[PBEsol] Si: the Si(001) surface with 1 As, 1 Si and 2 H added, structure eef83c: energy from the start = -2.17 eV
[r²SCAN] HfO2: monoclinic HfO2 with 4 O added, structure 067565: energy from the start = -0.60 eV